DFT results

Si₀.₅Ge₀.₅(100)-2×1 capped with one Cl per dimer atom, etch step Cl(g) → Cl (on its neighbour Si), with none of the surface's bonds parted (the first reaction of Cl• near the Ge-Si back bond of (*Si)2(*SiCl)GeCl), near the site: one Si atom starts bonded to Si at 2.35, Ge at 2.38, Ge at 2.40, Ge at 2.40 Å, 1.22 nm² cell / RPBE//r²SCAN+rVV10 (remark: r2SCAN+rVV10 missed its lab check on barriers; another bond may react more easily; its electronic state is in doubt; one random arrangement of the alloy; semilocal DFT tends to lower or remove radicals' barriers; the etchant has already bound at the start; the saddle covers only part of the step; the saddle may be that of another motion) / energy barrier for the back reaction 0.21 eV
β-Si₃N₄ (0001) slab with 6.0 surface NH₂ and 6.0 surface NH per square nanometer, etch step (*N)2(*NH)SiF + HCl(g) → (*N)(*NH)SiClF + *NH (HCl breaking the Si-N back bond (to *N)), cell area 1.50 nm² / r²SCAN+rVV10 (remark: this method missed its lab check on barriers; a higher saddle may lie on the way; the saddle covers only a later part of the step; the saddle covers only part of the step) / energy barrier for the back reaction 0.28 eV
regular network O atom close to the interface of amorphous Al₂O₃ on amorphous In₃GaZn₂O₈, 3.9 Å into the amorphous In3GaZn2O8 from interface 1, total charge +1, reaction: O-H → H on another O, sought towards the channel's middle / r2SCAN (remark: one path at one site in one model; may include a change elsewhere in the stack; the products have a lower arrangement; HSE06 and r2SCAN have different tops; not checked against measurements) / barrier height for the reverse reaction 0.30 eV
amorphous HfO₂ with an OH coverage of 6.7 nm⁻², etch step *Hf + *OH + HF(g) + NH3(g) → *Hf-F + H2O(g) + NH3(g) (HF turning OH into H2O, with NH3 as the proton's relay), cell area 1.19 nm² / RPBE//r²SCAN+rVV10 (remark: not checked against measurements; a higher saddle may lie on the way; one patch of a glass that a learned potential made; the product is barely a minimum; the saddle covers only a later part of the step; the saddle covers only part of the step) / reverse activation energy from the adsorbed products 0.03 eV
near-interface V_O at the 4H-SiC(0001)/Al₂O₃ interface, 0.5 Å into the amorphous Al2O3 from interface 2, the C face, (000-1), of 4H-SiC against Al2O3, total charge +1, reaction: H in the O vacancy → the vacancy + H on a nearby anion / HSE06 (remark: one path at one site in one model; the products have a lower arrangement; not checked against measurements) / barrier height for the reverse reaction 0.51 eV
mono-Cl-terminated Si(100)-(2×1) (one Cl bonded to each dimer atom), etch step (*Si)GeCl3 + *Si-Cl → *Si-*Si + GeCl4(g), where the two that stay were already bonded before the step (GeCl4 leaving, with a neighbour's Cl; once the site has reacted with 2 Cl2; Ge in place of the reacting Si atom), cell area 1.18 nm² / RPBE//r²SCAN+rVV10 (remark: r2SCAN+rVV10 missed its lab check on barriers; includes the strain of a crowded layer) / reverse activation energy from the adsorbed products 1.75 eV
missing O atom near the interface of noncrystalline SiO₂ with the β-Ga₂O₃(2̄01) surface, 0.9 Å into the β-Ga2O3 from interface 2, total charge +1, reaction: H in the O vacancy → the vacancy + H on a nearby anion / r2SCAN (remark: one path at one site in one model; the products have a lower arrangement; not checked against measurements) / barrier height for the reverse reaction 0.47 eV / ΔE = E_final − E_initial 1.05 eV
intact Si–O bond near the interface between HfSiO₄ and Si(001), 0.1 Å into the Si from interface 1, the upper (001) face of Si against HfSiO4, total charge 0, reaction: Si-O + HF → Si-F + H-O / RPBE (remark: one path at one site in one model; the end is hardly a minimum; no saddle lies above both ends; not checked against measurements) / barrier height for the reverse reaction 0.00 eV
GaN(10-10), with one F on each top Ga and one H on each top N, etch step *GaF + *NH + HF(g) + HF(g) → *GaF-F + *NH-H + HF(g) (HF splitting its H-F bond over GaF and NH, with a second HF as the proton's relay), 0.99 nm² cell / RPBE//r²SCAN+rVV10 (remark: not checked against measurements; a higher saddle may lie on the way; a lower path may exist; the saddle covers only a later part of the step; the saddle covers only part of the step) / reverse activation energy relative to the adsorbed products 0.34 eV
interface-adjacent O vacancy for o-Hf₀.₅Zr₀.₅O₂(100) on a-SiO₂, 0.6 Å into the amorphous SiO2 from interface 1, total charge +2, reaction: H in the O vacancy + H on a nearby anion → the vacancy + H2 / HSE06 (remark: one path at one site in one model; the climb out of an intermediate well exceeds this barrier; more than one step, with one saddle converged; the products have a lower arrangement; not checked against measurements) / barrier height for the reverse reaction 0.53 eV
α-cristobalite SiO₂(101) with 4.9 Q3 silanols (single Si-OH) per nm², reaction O-SiH2(NEt2)* + H2O + H2O → O-SiH2(OH)* + HNEt2 + H2O (co-reactant's ligand exchange; following O-H* + SiH2(NEt2)2 → O-SiH2(NEt2)* + HNEt2; the grafted Si is bonded to one O of the surface), surface supercell of 1.63 nm² / HSE06-D3(BJ)//r²SCAN+rVV10 (remark: r2SCAN+rVV10 missed its lab check on barriers; a higher saddle may lie on the way) / back-reaction barrier (largest minimum-to-saddle climb) 1.14 eV
Ge(111), with one H on each top Ge atom, etch step (*Ge)GeI3 + I(g) → *Ge• + GeI4(g) (I• breaking the last Ge-Ge back bond), 1.25 nm² cell / r²SCAN+rVV10 (remark: this method missed its lab check on barriers; a barrierless path may exist; its electronic state is in doubt; other bonds change too; semilocal DFT tends to lower or remove radicals' barriers) / reverse activation energy from the adsorbed products 0.66 eV
β-phase Ga₂O₃(010) surface after hydroxylation, with areal densities of 5.8 nm⁻² for terminal OH and 5.8 nm⁻² for bridging OH, reaction O-H* + Ga(NMe2)3 → O-Ga(NMe2)2* + HNMe2 (first ligand exchange), surface supercell of 1.37 nm² / r²SCAN+rVV10 (remark: this method missed its lab check on barriers; a higher saddle may lie on the way; other bonds change too; the saddle covers only a later part of the step; the saddle covers only part of the step) / reverse activation energy from the adsorbed products 0.22 eV
otherwise H-covered InN(0001), reaction CH3* + H* → CH4(g) (recombinative desorption) at two neighbouring top atoms (In-CH3 and In-H), H on three top atoms in four, 1.30 nm² cell / r²SCAN+rVV10 (remark: this method missed its lab check on barriers; its electronic state is in doubt) / reverse activation energy from the adsorbed products 1.61 eV
O-vacancy defect near the interface between Al₂O₃ and Al₀.₂₅Ga₀.₇₅N(0001), 4.8 Å into the amorphous Al2O3 from interface 1, the Ga face, (0001), of Al0.25Ga0.75N against Al2O3, total charge 0, reaction: the O vacancy + H2 → 2 H on its cations / r²SCAN+rVV10 (remark: one path at one site in one model; the products have a lower arrangement; not checked against measurements) / barrier height for the reverse reaction 2.06 eV / ΔE = E_final − E_initial -1.34 eV
silicon dangling bond backed by two Si and one O near the interface of SiO₂ on Si₀.₇₅Ge₀.₂₅(001) biaxially strained to Si, 0.7 Å into the Si0.75Ge0.25 from interface 2, total charge +1, reaction: Si-H → H in one of that atom's back bonds / r2SCAN (remark: one path at one site in one model; the end is hardly a minimum; the same calculation in HSE06 missed its lab check) / barrier height for the reverse reaction 0.00 eV
bare Cu(111), reaction Pt(MeCp)Me3 → Pt(MeCp)Me2* + Me* (dissociative adsorption), 0.88 nm² cell / r²SCAN+rVV10 (remark: this method missed its lab check on barriers; a higher saddle may lie on the way; crowded by its periodic images; other bonds change too) / activation energy for the back reaction 1.23 eV
hydroxylated anatase TiO2(001), with 4.7 terminal OH per nm², reaction O-H* + SiH3(NiPr2) → O-SiH3* + HNiPr2 (first ligand exchange), 1.28 nm² cell / rev-vdW-DF2//r²SCAN+rVV10 (remark: r2SCAN+rVV10 missed its lab check on barriers; a barrierless path may exist; a higher saddle may lie on the way; the saddle covers only a later part of the step; the saddle covers only part of the step) / reverse activation energy from the adsorbed products 0.24 eV
H-terminated Si₀.₇₅Ge₀.₂₅(001)-(2×1) apart from the reaction site, reaction Ge2H6(g) → GeH3* + GeH3* (dissociative adsorption) at the two atoms of one dimer (bare Si and bare Si), surface supercell of 2.41 nm² / rev-vdW-DF2//r²SCAN+rVV10 (remark: r2SCAN+rVV10 missed its lab check on barriers; a lower path may exist; a structure isn't fully relaxed; one random arrangement of the alloy; other bonds change too; the product isn't quite the equation's) / activation energy for the back reaction 1.61 eV
SiO2 on Si0.5Ge0.5(001) strained to Si, Si dangling bond (backed by two Si and one Ge, a centre of the Pb family) near the interface, 0.9 Å into the Si0.5Ge0.5 from interface 1, total charge 0, reaction: Si• + NH3 → Si-NH2 + H / RPBE (remark: one path at one site in one model; the bonds that change differ from those named; the released atom ends up bonded, not free; may include a change elsewhere in the stack; the products have a lower arrangement; not checked against measurements) / barrier height for the reverse reaction 0.44 eV
unpassivated GaSb(110) surface, etch step *GaBr + HBr(g) → *GaBr-Br + H (on 1 Sb), where Br is shared with Ga (HBr splitting its H-Br bond; once the site has reacted with 1 HBr), in-plane cell area of 1.58 nm² / rev-vdW-DF2//r²SCAN+rVV10 (remark: not checked against measurements; a barrierless path may exist; a higher saddle may lie on the way; the molecule first splits at other atoms; the saddle covers only a later part of the step; the saddle covers only part of the step) / energy barrier for the reverse reaction 0.16 eV
hydroxylated α-Al₂O₃(0001) surface (15.3 bridging OH nm⁻²), reaction O-AlMe(OiPr)* + O3 → O-Al(OiPr)(OOOMe)* (oxidant's insertion; following O-H* + AlMe2(OiPr) → O-AlMe(OiPr)* + CH4; the grafted Al is bonded to one O and one OH of the surface), surface supercell of 1.37 nm² / ωB97M-V//r²SCAN+rVV10 (remark: not checked against measurements; a barrierless path may exist; a higher saddle may lie on the way; a lower path may exist; one determinant describes ozone poorly; the saddle covers only a later part of the step; the saddle covers only part of the step; the saddle may be that of another motion) / activation energy for the back reaction 2.67 eV
a Si dangling bond (backed by two Si and one O) near the interface of SiO2 on Si(001), 1.2 Å into the Si from interface 1, total charge 0, reaction: Si-H + HCl → Si-Cl + H2 / r2SCAN (remark: one path at one site in one model; not checked against measurements) / barrier height for the reverse reaction 2.26 eV
Ge DB backed by three Ge atoms near the Ge(001)/HfO₂ interface, 0.6 Å into the Ge from interface 1, the upper (001) face of Ge against HfO2, total charge +1, reaction: Ge-H + H on an anion → bare Ge + H2 / HISS (remark: one path at one site in one model; an end point may not be fully relaxed; may include a change elsewhere in the stack; more than one step, with one saddle converged; the path dips below its end; not checked against measurements) / barrier height for the reverse reaction 0.05 eV
otherwise clean AlN(10-10), reaction NH3(g) + H* → NH2* + H2(g) (exchange with a surface group; the molecule's H atom bonds to the surface group's H atom, and the rest of the molecule stays on the surface) at a surface Al atom, 1.23 nm² cell / HSE06-D3(BJ)//r²SCAN+rVV10 (remark: not checked against measurements; a higher saddle may lie on the way; the barrier may be largely the molecule's release from another site; the saddle covers only a later part of the step; the saddle covers only part of the step; the saddle may be that of another motion) / reverse activation energy from the adsorbed products 0.05 eV
N-vacancy defect near the interface between HfO₂ and GaN(0001), 6.2 Å into the GaN from interface 2, the N face, (000-1), of GaN against HfO2, total charge +2, reaction: H in the N vacancy → the vacancy + H on a nearby anion / r2SCAN (remark: one path at one site in one model; an end point may not be fully relaxed; a higher saddle may be missing; the products have a lower arrangement; not checked against measurements) / barrier height for the reverse reaction 0.80 eV
a Si dangling bond (backed by two Si and one O) near the interface of HfO2 on Si(001), 0.4 Å into the Si from interface 1, the upper (001) face of Si against HfO2, total charge 0, reaction: Si• + NH3 → Si-NH2 + H / HSE06 (remark: one path at one site in one model; the bonds that change differ from those named; the released atom ends up bonded, not free; the products have a lower arrangement; not checked against measurements) / barrier height for the reverse reaction 0.44 eV
bare WO₃(001) in the monoclinic phase, reaction InMe3 → InMe2* + Me* (dissociative adsorption), surface supercell of 1.08 nm² / r²SCAN+rVV10 (remark: this method missed its lab check on barriers; a higher saddle may lie on the way; a lower path may exist; the saddle covers only a later part of the step; the saddle covers only part of the step) / activation energy for the back reaction 0.01 eV
unpassivated In₀.₅Ga₀.₅As(110) surface, etch step COF2(g) → COF (on 1 As) + F (on 1 In) (COF2 breaking its C-F bond), in-plane cell area of 1.46 nm² / RPBE//r²SCAN+rVV10 (remark: not checked against measurements; the alloy is an ordered stand-in; the path starts from an adduct; the saddle covers only a later part of the step; the saddle covers only part of the step) / energy barrier for the reverse reaction 0.51 eV
arsenic dangling bond with two Ga back-bond neighbors near the interface between Al₂O₃ and As-terminated GaAs(001), 0.7 Å into the GaAs from interface 1, the upper As-terminated (001) face of GaAs against Al2O3, total charge 0, reaction: As-H + H′2 → As-H′ + HH′ / r²SCAN+rVV10 (remark: one path at one site in one model; an end point may not be fully relaxed; more than one step, with one saddle converged; the path dips below its end; not checked against measurements) / barrier height for the reverse reaction 1.09 eV
hydroxylated (0001) slab of hexagonal La₂O₃ bearing 10.0 OH per square nanometer of surface, reaction O-Zr(NEtMe)3* + H2O → O-Zr(NEtMe)2(OH)* + HNEtMe (co-reactant's ligand exchange; following O-H* + Zr(NEtMe)4 → O-Zr(NEtMe)3* + HNEtMe; the grafted Zr is bonded to one O and one OH of the surface), surface supercell of 1.20 nm² / r²SCAN+rVV10 (remark: this method missed its lab check on barriers; a higher saddle may lie on the way; the barrier may be largely the molecule's release from another site; the saddle covers only a later part of the step; the saddle covers only part of the step) / reverse activation energy from the adsorbed products 0.70 eV
N-vacancy defect near the interface of pseudomorphically strained Al₀.₅Ga₀.₅N on GaN(0001), 1.0 Å into the Al0.5Ga0.5N from interface 1, the Ga face, (0001), of GaN against Al0.5Ga0.5N, total charge +2, reaction: H in the N vacancy → the vacancy + H on a nearby anion / r2SCAN (remark: one path at one site in one model; the products have a lower arrangement; not checked against measurements) / barrier height for the reverse reaction 0.71 eV / ΔE = E_final − E_initial 1.59 eV